{"compound": "surface reaction CHCH₂CH₂C_ads → CCH₂CH₂C_ads + H_ads on single-crystal Ir(211)", "method": "optB88-vdW//rev-vdW-DF2", "remark": "not checked against measurements", "energy of reaction with all species adsorbed separately [eV]": -0.43}
{"compound": "amorphous InGaZnO_x (In/Ga/Zn molar ratio 2/1/3)", "system": "O atom (bonded to 2 In and 2 Zn; 3.03 Å from the defect) at interstitial H (charge -1; as H on metal; nearest metals In at 1.8 Å, In at 2.5 Å, In at 2.9 Å, In at 3.2 Å and Zn at 3.3 Å)", "method": "HSE06 on r2SCAN geometries", "remark": "such values missed their lab check; a learned potential made the glass; usually not the lowest form at this charge", "oxygen-17 quadrupolar coupling C_Q [MHz]": 2.09}
{"compound": "amorphous InGaZnO₄ (a-InGaZnO₄)", "system": "O atom (bonded to 1 In and 3 Ga; 2.56 Å from the defect) at interstitial H (charge -1; as H on metal; nearest metals In at 1.8 Å, In at 1.8 Å, Ga at 2.7 Å, Ga at 3.1 Å and In at 3.2 Å)", "method": "r2SCAN", "remark": "such values missed their lab check; a learned potential made the glass; usually not the lowest form at this charge", "oxygen-17 quadrupolar coupling C_Q [MHz]": 1.90, "EFG asymmetry parameter η": 0.86}
{"compound": "reaction MoH(Cp)* → Mo(Cp)* + H* on Si-terminated hexagonal MoSi2(10-11)", "method": "rev-vdW-DF2", "remark": "this method missed its lab check", "barrier height from the adsorbed reactant to the transition state [eV]": 0.71}
{"compound": "hydroxyl-covered monoclinic HfO₂(1̄11) with OH densities of 2.3 nm⁻² (terminal) and 2.3 nm⁻² (bridging)", "system": "surface Hf atom (bonded to 6 O, and to Cl of the adsorbate; 1.5 Å below the adsorbate-free surface's top heavy atom; one of 2 alike) beside reacted Si(nPr)Cl3 (split into C3H7Cl2Si (on Hf and O) and Cl (on Hf)), coverage 0.76 per nm²", "method": "HSE06 ΔSCF on r2SCAN+rVV10 geometries", "remark": "its lab check passed, but had no case like this; its calibration, in a metal, may not carry over; other products may be lower; less sure for a transition metal in a compound", "Hf 4f7/2 XPS binding energy referred to the vacuum level of the surface before adsorption and calibrated to a single measured peak [eV]": 21.40}
{"compound": "amorphous InGaZnO_x (In/Ga/Zn molar ratio 4/2/3)", "system": "O atom (of a hydroxyl; neighbours In at 2.13 Å (which has 5 O), Zn at 2.16 Å (4 O), In at 2.22 Å (5 O); H at 0.976 Å; 0.98 Å from the defect) at interstitial H (charge +1; as a hydroxyl; nearest metals In at 2.6 Å, In at 2.7 Å, Zn at 2.9 Å, In at 3.2 Å and In at 3.3 Å)", "method": "r2SCAN", "remark": "not checked against measurements; a learned potential made the glass; without the cell's charged background, about 0.2 eV higher per unit of positive charge; with the core hole its sign may differ", "initial-state O 1s core-level binding energy shift relative to the O average in the defect-free film [eV]": 1.21, "O 1s binding energy shift in the initial-state approximation, relative to the same atom without the defect [eV]": 1.87}
{"compound": "TiN(111) with a mixed O/OH termination (O:OH = 2:1) filling all sites of the next N layer", "system": "reacted trimethyl(pyrrolidino)silane (turned into C7H18NSi (with H from the slab, with no bond to the surface)), coverage 1.08 per nm²", "method": "r2SCAN on r2SCAN+rVV10 geometries", "remark": "an idealized termination; other products may be lower", "work function (WF) of the surface with the adsorbed species [eV]": 1.97}
{"compound": "antipolar orthorhombic (Pbca) HfO2 with Y on 12.5% of the cation sites, Si on 6.25% of the cation sites and compensating vacancies on 3.12% of the O sites", "system": "stress-free, one quasi-random Hf26Y4Si2O62 cell", "method": "r2SCAN+rVV10", "remark": "not checked against measurements", "shortest axis of the pseudocubic unit cell [Å]": 5.025, "intermediate pseudocubic lattice parameter [Å]": 5.057, "longest edge of the pseudocubic cell [Å]": 5.257}
{"compound": "C2H6 adsorbed on Si/Ti-terminated C54-TiSi2(131) (axes a < b < c)", "method": "detailed balance with unit sticking on optB88-vdW//rev-vdW-DF2", "remark": "the same calculation in rev-vdW-DF2 missed its lab check on binding energies", "log10 of the thermal desorption rate constant k_des in s⁻¹ at 200 °C": 8.9, "log10 of the thermal desorption rate constant k_des in s⁻¹ at 300 °C": 9.9, "log10 of the thermal desorption rate constant k_des in s⁻¹ at 400 °C": 10.5}
{"compound": "amorphous InGaZnO_x (In/Ga/Zn molar ratio 1/1/4)", "system": "O atom (bonded to 4 Zn; 3.43 Å from the defect) at an O vacancy holding one H (charge +1; as H on metal; the missing O was bonded to 1 Ga and 2 Zn; nearest metals Ga at 1.7 Å, Zn at 1.9 Å, Zn at 2.9 Å, Ga at 3.4 Å and Zn at 3.4 Å)", "method": "LAK on r2SCAN geometries", "remark": "such values missed their lab check; a learned potential made the glass", "oxygen-17 quadrupolar coupling C_Q [MHz]": -2.15}
{"compound": "aqueous [Cd(C3H4N2)(H2O)5]²⁺", "system": "octahedral, singlet, ligand bound by 1 ring N, protonated at ring N; ligand, in any protonation state: imidazole", "method": "B3LYP-D4/C-PCM with no outer waters", "maximum harmonic vibrational wavenumber [cm-1]": 3830}
{"compound": "gas-phase EI fragmentation pathway WOCl₄(C₂H₄) + e⁻ → WCl₄(C₂H₄) + O⁺ + 2e⁻", "method": "ωB97M-V//ωB97X-D3(BJ)", "remark": "not checked against measurements; a ground state's spin is unsure", "reaction threshold energy from thermochemistry at 0 K [eV]": 19.48}
{"compound": "diamond cubic elemental silicon", "space_group": "Fd3̄m", "system": "pair made of a Na interstitial defect and substitutional Ga (Naᵢ–Ga_Si), charge 0, atom: Si with 3 Si at 2.34 to 2.42 Å, 1 Ga at 2.47 Å and 1 Na at 2.76 Å, 2.5 Å from the defect", "method": "HSE06 ΔSCF on r2SCAN geometries", "remark": "such values missed their lab check; one k-point can split like atoms by about 0.3 eV; the frozen core may make Si's shifts 10 to 20% too large", "ΔEB(Si 2p) relative to the perfect crystal [eV]": -0.33}
{"compound": "gas-phase pre-insertion complex of GaF₃ and SiF₂ leading to Ga(SiF₃)F₂", "system": "singlet", "method": "ωB97X-D3(BJ)", "S − ΣS(free reactants) at 298 K, 1 bar [J/(mol K)]": -157.3, "Ga–F distance for the extra bond between the two reactants [Å]": 1.90, "Mayer bond order of the additional Ga–F bond between the two reactants": 0.54, "Hirshfeld charge of the first reactant fragment [e]": 0.01}
{"compound": "Sn/1H-MoS₂ free-standing monolayer with a four-S vacancy cluster made of two adjacent empty columns (one Sn atom)", "method": "r2SCAN+rVV10", "remark": "not checked against measurements", "through-plane migration barrier across the sheet from the landing site [eV]": 2.46}
{"compound": "AlMe2Cl adsorbed on chlorinated rutile TiO2(110), with 2.6 terminal Cl and 2.6 bridging Cl per nm²", "system": "coverage 0.87 per nm², intact", "method": "RPBE-D3//r2SCAN+rVV10", "remark": "not checked against measurements; depends on the slab's thickness; counts from the monomer, though the vapour can be largely dimers; at best metastable, as a reacted form is lower in r2SCAN+rVV10", "E_ads (negative for stable adsorption) [eV]": -1.32}
{"compound": "periclase (magnesium monoxide)", "system": "P-for-O substitution (P_O), net spin 1 μB at charge +2 and 2 μB at charge +1", "method": "DD-r2SCAN", "remark": "one charge is never the lowest (negative U); a lower electronic state was found; one vibration describes it poorly; such values missed their lab check", "dimensionless Huang–Rhys coupling constant S for the defect relaxing in charge state +2 from its charge +1 geometry": 25, "effective mode energy in charge state +2, one-dimensional +2/+1 configuration coordinate [meV]": 75, "dimensionless Huang–Rhys coupling constant S for the defect relaxing in charge state +1 from its charge +2 geometry": 87, "effective mode energy in charge state +1, one-dimensional +2/+1 configuration coordinate [meV]": 38, "emission linewidth at 0 K for electron capture by the +2 charge state [eV]": 0.70}
{"compound": "Li₂PdIn", "space_group": "F4̄3m", "system": "r2SCAN structure", "method": "r2SCAN+SOC", "average carrier speed at the Fermi level [×10⁵ m/s]": 9.87}
{"compound": "AlN (wurtzite), Mg content 16.7% and Si content 16.7% of cation sites", "system": "stress-free, one quasi-random Al32Mg8Si8N48 cell, single domain", "method": "PBEsol", "remark": "not checked against measurements", "piezoelectric coefficient e33 [C/m²]": 1.51, "piezoelectric coefficient e31 [C/m²]": -0.61, "piezoelectric coefficient e15 [C/m²]": -0.34, "effective e31 of a clamped film [C/m²]": -1.10}
{"compound": "gaseous AlH3(py)", "system": "name: trihydrido(pyridine)aluminium", "method": "ωB97X-D3(BJ)", "Al(center)–H(ligand) distance [Å]": 1.604, "Al–N interatomic distance [Å]": 2.037, "minimum H-Al-H angle [degrees]": 116, "largest angle subtended at Al by two H atoms [degrees]": 118, "min ∠H-Al-N [degrees]": 100, "widest H–Al–N angle [degrees]": 101}
{"compound": "isolated Ca⁰–Pd⁰ atom pair", "system": "lowest electronic state found, the interaction energy over the bare nuclei's repulsion", "method": "scalar-relativistic r2SCAN", "remark": "not checked against measurements", "screening function at an interatomic distance of 1.2 Å": 0.00399, "screening function at an interatomic distance of 1.3 Å": 0.00262, "screening function at an interatomic distance of 1.4 Å": 0.00165, "screening function at an interatomic distance of 1.5 Å": 0.000958, "screening function at an interatomic distance of 1.6 Å": 0.000477, "screening function at an interatomic distance of 1.8 Å": -8.38e-05}
{"compound": "O₂ adsorbed on α-cristobalite SiO₂(101) with 4.9 F per nm²", "system": "coverage 0.61 per nm², intact", "method": "r2SCAN+rVV10", "distortion energy of the surface on adsorption [eV]": 0.00, "E(adsorbate in adsorbed geometry) − E(relaxed free adsorbate) [eV]": 0.00, "E_int between the deformed adsorbate and surface [eV]": -0.15, "non-local dispersion part of the adsorption energy [eV]": -0.09, "zero-point energy change upon adsorption (ΔZPE) [eV]": 0.02, "top harmonic vibrational wavenumber of the adsorbate [cm-1]": 1619}
{"compound": "seventh transition state in the aqueous cleavage of the Si-N bond of Si(NH2)2F-NHSiH3 (a cluster model of silicon nitride) by acetic acid", "system": "3 further explicit waters, etchant at 1 mol/L, associative path; at this point: Si-N breaks", "method": "B3LYP-D4/C-PCM", "distance between the central Si and the leaving N [Å]": 2.704, "magnitude of the unstable-mode frequency [cm-1]": 88}
{"compound": "second transition state in the aqueous cleavage of the Si-N bond of Si(NH2)2F-NHSiH3 (a cluster model of silicon nitride) by water (helped by F⁻)", "system": "3 further explicit waters, etchant at 1 mol/L, associative path; at this point: 2 H transfers", "method": "B3LYP-D4/C-PCM", "distance between the central Si and the leaving N [Å]": 1.745, "magnitude of the unstable-mode frequency [cm-1]": 324}
{"compound": "amorphous SiCN:H with a hydrogen content of 21 at.% (simulation cell Si₄₆N₃₂C₂₆H₂₈)", "system": "reaction Si-H + HF → Si-F + H2 of one molecule with one Si-H bond, at one 1.47 Å bond picked for a low transition state, with the attacked Si bonded to 1 H, 2 N and 1 C, and the leaving H to 1 Si", "method": "r2SCAN+rVV10", "remark": "the glass is a bond-switching model; this glass's gap and easiest reactions may be those of defects", "calculated Γ-point band gap of the cell before the molecule is introduced [eV]": 3.06, "calculated zone-center band gap of the supercell with the intact molecule next to the reaction site [eV]": 3.11, "calculated zone-centre energy gap of the cell at the product geometry [eV]": 3.17}
{"compound": "Ta₄N₃", "space_group": "I4/mmm", "system": "Ni interstitial migration, an ordered alloy", "method": "r2SCAN", "QTAIM (Bader) net atomic charge of Ni at the saddle point [e]": -0.97, "m_Ni at the TS [μ_B]": 0.0, "relaxation volume at the saddle point [Å³]": 14.5, "shortest Ni–Ta separation in the transition-state geometry [Å]": 2.12, "shortest Ni–N separation in the transition-state geometry [Å]": 2.72}
{"compound": "germanium", "space_group": "Fd3̄m", "system": "Li interstitial at the (111) coherent twin boundary, charge +1", "method": "HSE06 on r2SCAN geometries (VASP)", "remark": "not checked against measurements; the reference site may not be converged", "segregation energy for the most stable site in the planar fault, with negative values meaning binding [eV]": -0.085}
{"compound": "aqueous complex-formation reaction Y(HO₂)₂(H₂O)₅⁺ + HO₂⁻ = Y(HO₂)₃(H₂O)₃⁰ + 2 H₂O", "system": "ligand, in any protonation state: peroxide", "method": "PBE0-D3(BJ)/SMD//B3LYP-D4 with no outer waters", "remark": "the same calculation in ωB97M-V/SMD missed its lab check; the method's mean absolute error on like measurements is 8.8 log units", "log10 K_assoc at T = 25 °C": 12.8}
{"compound": "the gas-phase dissociation BMe2Cl → BMeCl + CH3", "method": "B2GP-PLYP-D3(BJ)//ωB97X-D3(BJ)", "remark": "not checked against measurements", "bond dissociation energy (BDE) at 0 K [eV]": 4.39}
{"compound": "dissociative ionization of gaseous CaCl by electron impact to form Ca⁺ + Cl + 2 e⁻", "method": "r2SCAN-D4//ωB97X-D3(BJ)", "remark": "not checked against measurements", "reaction threshold energy from thermochemistry at 0 K [eV]": 10.41}
{"compound": "ordered Hf₀.₅Zr₀.₅O₂", "space_group": "Pc", "system": "La-for-Hf substitution (La_Hf), polar orthorhombic phase, Hf and Zr in alternate (001) planes, charge +1, spin 1, about C1 symmetry, nucleus: Zr with 7 O at 2.03 to 2.28 Å, 7.62 Å from the atom with the most spin", "method": "DD-PBE0 on HSE06 geometries", "remark": "a lower, rearranged state exists; the defect's images may have set the spin's place; the isotropic part lacks core polarization", "anisotropic component (A∥ − A_iso)/2 of the ⁹¹Zr hyperfine tensor [MHz]": -2.83}
{"compound": "aqueous [WO3F(OH)]²⁻", "system": "trigonal bipyramidal, singlet", "method": "ωB97M-V/SMD//B3LYP-D4 with 12 explicit outer waters", "total IAO charge of the explicit outer hydration shell [e]": -0.50}